DFT results

Crystal & Symmetry & Functional & Reflectance at 450 nm [%] & Reflectance at 550 nm [%] & Reflectance at 633 nm [%] & Reflectance at 650 nm [%] \\
\hline
HfNbS4 & P2/m & r2SCAN+rVV10 & 27 & 38 & 34 & 33 \\
RhLaP & I4$_1$md, #109 & DFT-r2SCAN & 44 & 51 & 51 & 49 \\
AgAu5Zn6 & Cmmm & DFT-r2SCAN & 66 & 65 & 73 & 75 \\
NiPS & P2$_1$3, #198 & DFT-r2SCAN & 47 & 43 & 40 & 40 \\
In$_4$Mg$_3$Ca & P4/mmm, #123 & DFT-r2SCAN & 71 & 72 & 80 & 81 \\
AlRhZr & P$\bar{6}$2m, #189 & DFT-r2SCAN & 51 & 58 & 55 & 55 \\
In$_3$Cu$_8$Y & R3m, #160 & DFT-r2SCAN & 58 & 67 & 67 & 68 \\
HgCs$_2$TeBr$_6$ & Fm$\bar{3}$m, #225 & r2SCAN+rVV10 & 25 & 27 & 61 & 63 \\
Zn$_4$PdRh$_2$ & I4/mmm, #139 & DFT-r2SCAN & 53 & 57 & 57 & 57 \\
Hf$_2$KS$_4$ & P2/m, #10 & r2SCAN+rVV10 & 28 & 17 & 12 & 11 \\
In$_7$Y & Fm$\bar{3}$m, #225 & DFT-r2SCAN & 78 & 80 & 82 & 83 \\
GaZnCuTi & Pmmm, #47 & DFT-r2SCAN & 39 & 41 & 43 & 44 \\
GaIn$_2$ & C2/m, #12 & DFT-r2SCAN & 88 & 87 & 86 & 86 \\
InAgRhLa$_2$ & P2$_1$/m, #11 & DFT-r2SCAN & 50 & 51 & 50 & 51 \\
Al$_5$CoSc$_3$ & Amm2, #38 & DFT-r2SCAN & 51 & 53 & 54 & 54 \\
PdLa$_2$Si$_2$ & C2/m, #12 & DFT-r2SCAN & 43 & 46 & 48 & 48 \\
RhThP & P6$_3$/mmc, #194 & DFT-r2SCAN & 55 & 44 & 39 & 39 \\
Pd$_6$Ba$_2$SiSb & R$\bar{3}$m, #166 & DFT-r2SCAN & 45 & 47 & 44 & 44 \\
epsilon-nickel nitride & - & DFT-r2SCAN & 48 & 53 & 56 & 57 \\
CuLa$_2$N & Cmcm, #63 & DFT-r2SCAN & 35 & 39 & 51 & 52 \\
CuZnSe2 & Cm & DFT-r2SCAN & 10 & 5 & 22 & 30 \\
ZnIr$_4$Ti$_5$ & P4/mmm, #123 & DFT-r2SCAN & 48 & 46 & 47 & 47 \\
Al$_8$Au$_4$SrSi & I4/mmm, #139 & DFT-r2SCAN & 43 & 35 & 37 & 41 \\
Ag$_5$Y$_4$Ca & P4/mmm, #123 & DFT-r2SCAN & 36 & 38 & 55 & 59 \\
NbRhGa & P63/mmc & DFT-r2SCAN & 62 & 61 & 58 & 59 \\
SrRu2Ga2C & P4/mmm & DFT-r2SCAN & 42 & 47 & 53 & 54 \\
Au$_2$Cu$_2$Ti & C2/m, #12 & DFT-r2SCAN & 51 & 52 & 53 & 53 \\
GaRh$_3$ & Imm2, #44 & DFT-r2SCAN & 65 & 67 & 66 & 67 \\
AuSb4 & P21/c & r2SCAN+rVV10 & 54 & 55 & 57 & 57 \\
Zn$_7$Sc$_2$ & Cmcm, #63 & DFT-r2SCAN & 61 & 62 & 62 & 62 \\
Mo$_6$WTa & P4/mmm, #123 & DFT-r2SCAN & 59 & 57 & 60 & 60 \\
Zr2PTe & R3m & DFT-r2SCAN & 37 & 39 & 44 & 45 \\